Simulation summary

ScAgZn<sub>2</sub> [F-43m]
functional: MS-B86bl
remark: doubtful: it includes the strain energy of another functional's geometry
energy of formation: -0.29 eV/atom

AuAgPd<sub>2</sub>In [Cm]
functional: DFT (PBEsol)
calculated band gap: 0.00 eV

NiSbS [P213]
functional: r2SCAN meta-GGA
density of states within about 0.4 eV of the Fermi level: 0.452 states/eV per atom

Nb6Mn5Ru [Immm]
functional: DFT (PBEsol)
remark: doubtful: the average over energy may be far from the value at the Fermi level itself, and can even change the other way
density of states within about 0.4 eV of the Fermi level: 0.687 states/eV per atom

Ba<sub>2</sub>Cu<sub>4</sub>SnGe<sub>3</sub> [C222], germanium-site antimony (Sb<sub>Ge</sub>) (4-fold site), 1/9 substitution
functional: r²SCAN+SOC
density of states within about 0.4 eV of the Fermi level: 0.483 states/eV per atom

RbSnCl3 [P21/m], (100) surface, 10.9 Å film
functional: HSE06 hybrid DFT
electron affinity: 2.29 eV

Mg2RuH6 [Fm-3m], (111) surface, 11.4 Å film
functional: PET-MAD-S 1.6 (machine-learned potential)
surface energy: 0.57 J/m2

CaMg<sub>2</sub>Cu<sub>2</sub> [C2/m]
functional: r2SCAN meta-GGA
volume: 21.3 Å³/atom

HgZn<sub>3</sub>Se<sub>4</sub> [Pmn2<sub>1</sub>], selenium-site phosphorus (P<sub>Se</sub>) (site 1 of 3), 1/16 substitution
functional: DFT (PBEsol)
calculated widest gap near the Fermi level: 0.636 eV
calculated gap between filled and empty levels: 0.000 eV

caesium iodate(100) [Pmn2<sub>1</sub>], 13.1 Å thick
functional: DFT (PBEsol)
electron affinity: 3.16 eV

Cs<sub>2</sub>SnCl<sub>2</sub>I<sub>2</sub>(100) [I4/mmm], 5.5 Å thick
functional: SevenNet-l3i5 (machine-learned potential)
surface energy: 0.05 J/m2

MnCo2Sn [Fm-3m], Ga substituting for Sn, 1 in 8
functional: r²SCAN+rVV10
density of states within about 0.4 eV of the Fermi level: 0.583 states/eV per atom
spin polarisation near the Fermi level: 0.12 %
net spin moment of the cell: 40.93 μB
largest spin moment on one atom: 3.478 μB

Ga<sub>4</sub>TeS<sub>3</sub> [Cm], isolated sheet, thickness 1 layer
functional: rVV10
energy of formation: -0.55 eV/atom

YScRhPt [P4mm], neutral rhodium vacancy (V<sub>Rh</sub>), 32-site supercell, all Δμ = 0 relative to the elemental phases
functional: SevenNet-0 (machine-learned potential)
defect formation energy: 2.00 eV

Mg<sub>2</sub>CdZn<sub>3</sub>O<sub>6</sub> [Pm], neutral zinc vacancy (V<sub>Zn</sub>) (site 3 of 3), 24-atom host supercell
functional: DFT (PBEsol)
net spin moment of the cell: 1.958 μB
largest spin moment on one atom: 0.340 μB

Nb<sub>5</sub>Mo<sub>4</sub>Fe(110) [P4/mmm], 9.0 Å thick
functional: DFT (PBEsol)
spin polarisation near the Fermi level: 3.59 %
largest spin moment on one atom: 1.222 μB

AgPS [Pnma], sulfur-site bismuth (Bi<sub>S</sub>), 1/8 substitution
functional: r2SCAN meta-GGA
lattice constant a: 12.24 Å
lattice constant b: 3.499 Å
lattice constant c: 5.985 Å
mean distance from the doped site to its nearest neighbour: 2.611 Å
change in volume per atom: 2.668 %

Ge<sub>2</sub>S<sub>3</sub>Se [Cm], selenium-site iodine (I<sub>Se</sub>), x_I = 25%
functional: r²SCAN+D3(BJ)
remark: doubtful
lattice constant a: 10.93 Å

BaNb<sub>4</sub>O<sub>6</sub> [P4/mmm]
functional: PBEsol+DMFT
largest lasting moment of a d shell in the paramagnet: 0.149 μB
largest instantaneous moment of a d shell: 1.545 μB
mass enhancement of the quasiparticles: 1.142

Ba<sub>2</sub>Ag<sub>4</sub>SnGe<sub>3</sub> [Amm2]
functional: optB88-vdW
density of states within about 0.4 eV of the Fermi level: 0.383 states/eV per atom

Ti<sub>8</sub>Mo<sub>4</sub>Ni<sub>3</sub>Rh [Pm-3m]
functional: DFT (PBEsol)
volume: 14.2 Å³/atom

BeZn<sub>4</sub>S<sub>3</sub>Te<sub>2</sub>(11-20) [R3m], 3.9 Å thick
functional: r2SCAN meta-GGA
ionization energy: 6.07 eV

AgAlSTe [I2<sub>1</sub>2<sub>1</sub>2<sub>1</sub>]
functional: WC
calculated widest gap near the Fermi level: 0.911 eV
calculated gap between filled and empty levels: 0.911 eV

Hf<sub>3</sub>Rh<sub>2</sub>In<sub>3</sub> [P31m], neutral antisite hafnium on the rhodium sublattice (Hf<sub>Rh</sub>), 48-site supercell, all Δμ = 0 relative to the elemental phases
functional: r2SCAN meta-GGA
defect formation energy: 3.76 eV